Computed values

Within r2SCAN, the 16 O atoms (those within 4 Å of the defect) at an O vacancy holding two H (charge 0; as two H on metals; the missing O was bonded to 3 In and 1 Zn; nearest metals In at 2.1 Å, In at 2.1 Å, Zn at 2.3 Å, In at 2.5 Å and Zn at 2.9 Å) in amorphous In-Ga-Zn-O (In:Ga:Zn = 3:1:1) (remark: not checked against measurements; a learned potential made the glass) is found to have a mean initial-state O 1s binding-energy shift (relative to the same atoms without the defect) of 0.00 eV. Within ωB97M-V//ωB97X-D3(BJ), the gas-phase dissociation SbH2(NHtBu) → SbH2 + NHtBu (remark: not checked against measurements) is found to have a bond dissociation energy at 0 K of 2.32 eV.